DFT results

| Formula | Symmetry | Method | Formation energy referenced to the F-43m phases of Sc₅AgS₈ and Sc₅AgSe₈ [meV per atom] |
|---|---|---|---|
| Sc5AgSe4S4 | Imm2 | HSE06 | 5.193 |